Task: estimate the hybrid DFT (HSE06) result for C substituting for O (next to 1 Ta) in Ba4CaTa3O12 in Im-3m (4.17% C).
Answer: DOS within ~0.4 eV of EF 0.000 states/eV per atom

Q: What does PBEsol+DMFT give for orthorhombic Hf2ZrNi4Si4 in No. 71?
A: The max. long-lived d moment (PM state) is 0.047 μB, the largest instantaneous d-shell moment m_inst is 1.002 μB and the quasiparticle mass enhancement 1/Z is 1.153.

Task: estimate the DFT (LDA) result for Ca substituting for Sr in SrSnO3 in Imma (1 in 6).
Answer: ΔE_sub 0.1 eV

Q: What does DFT (r2SCAN) give for the neutral point defect Ru_W in tetragonal W2Ru5Ir in No. 139 (32-atom cell, from the pure elements)?
A: The defect formation energy is 1.1 eV.

Task: estimate the DFT (PBEsol) result for TiPd4Ni3Ge4 in P-42m.
Answer: bulk modulus K 167 GPa

Task: estimate the r2SCAN+rVV10 result for monoclinic Sc4Ga2Ge3O15 in No. 9.
Answer: effective mass of electrons 0.46 m_0

Q: What does DFT (PBEsol) give for ilmenite ZnSnO3 (10-11) (8.7 Å film)?
A: The ionization potential is 6.8 eV.

Task: estimate the DFT (r2SCAN) result for a neutral Ir-on-Cu antisite in IrCu2Al3 in P4/mmm (24-atom cell).
Answer: average nearest-neighbor outward relaxation at the defect site 0.007 Å and maximum displacement of a host atom from its unrelaxed position 0.052 Å

Q: What does DFT (r2SCAN) give for I substituting for Se (site 3 of 4) in NbWS2Se2 in P3m1 (1 in 16) (remark: doubtful: the cells may differ in a second way, such as a distortion that only some of them made, so their differences needn't come from the stated change)?
A: The DOS within ~0.4 eV of EF is 0.316 states/eV per atom.

Q: What does r2SCAN+SOC give for orthorhombic ScCuSnSe2Te (010) in No. 63 (13.4 Å film)?
A: The electron affinity χ is 4.0 eV.

Task: estimate the optB88-vdW result for the neutral point defect V_S (site 5 of 7) in trigonal Ta2W2S7Te in No. 156 (36-atom cell, from the pure elements) (remark: doubtful: it includes the strain energy of another functional's geometry).
Answer: defect formation energy 3.2 eV

Q: What does rVV10 give for the point defect Ti_Ca in cubic CaCu4In in No. 216 (1 in 4)?
A: The DOS within ~0.4 eV of EF is 0.401 states/eV per atom.

Task: estimate the PBEsol+D4 result for tetragonal CaAl4 in No. 139.
Answer: V/N 20 Å3/atom

Q: What does DFT (PBEsol) give for orthorhombic ZnCrAlS4 in No. 74?
A: The calculated largest energy gap near the Fermi level is 0.534 eV and the calculated E_LUMO − E_HOMO is 0.534 eV.

Task: estimate the WC result for zinc-blende AlAs in F-43m.
Answer: calculated largest energy gap near the Fermi level 1.334 eV and calculated E_LUMO − E_HOMO 1.334 eV
In experiments on AlAs (F-43m), the band gap is 2.17 eV (300 K).

Q: What does DFT (r2SCAN) give for triclinic Bi2IBr5 in No. 1 (remark: doubtful)?
A: The direction-averaged hole mass mh (harmonic mean) is 1.567 m_0.

Task: estimate the DFT (r2SCAN) result for a neutral Zr vacancy (site 2 of 2) in MgZrTiO5 in Cm (48-atom cell, from the pure elements).
Answer: defect formation energy 16.9 eV

Task: estimate the hybrid DFT (HSE06) result for the neutral point defect V_C in rhombohedral Hf6CN5 in No. 148 (48-atom cell, from the pure elements) (remark: doubtful: it includes the strain energy of another functional's geometry).
Answer: defect formation energy 1.9 eV

Q: What does HISS give for rhombohedral BaOsF6 (11-20) in No. 148 (7.5 Å film)?
A: The calculated band gap is 3.5 eV.

Q: What does MACE-MPA-0 (machine-learned potential) give for tetragonal La2FeZnC in No. 123?
A: The single-crystal elastic constant C44 is 24.34 GPa and the ν_VRH is 0.303.

Q: What does r2SCAN+SOC give for orthorhombic La4Pt3Zn in No. 25?
A: The DOS within ~0.4 eV of EF is 0.751 states/eV per atom.

Task: estimate the DFT (PBEsol) result for tetragonal MnCo2Sn in No. 123.
Answer: DOS within ~0.4 eV of EF 0.547 states/eV per atom, near-EF spin polarization 31.45 % and highest spin moment of any atom 3.171 μB
In the lab, MnCo2Sn (L2_1, Fm-3m) shows an ordered moment of 4 μB (for Mn).

Q: What does DFT (PBEsol) give for trigonal MgLaNi2As2 in No. 164?
A: The lowest ω_opt(Γ) (< 0 if imaginary) is 102.0 cm-1.

Task: estimate the r2SCANh result for Ba4H4Se4I3Br in Cm.
Answer: calculated band gap 4.2 eV